Computed values

| crystal | system | functional | remark | electric quadrupole coupling constant C_Q of the O-17 nucleus [MHz] |
|---|---|---|---|---|
| amorphous InGaZnO4 of low density (5.53 g/cm³) | O atom (bonded to 1 In and 2 Ga at 1.86 to 2.17 Å), defect-free, quenched sample 2 | HSE06 on r2SCAN geometries | such values missed their lab check; a learned potential made the glass | 3.70 |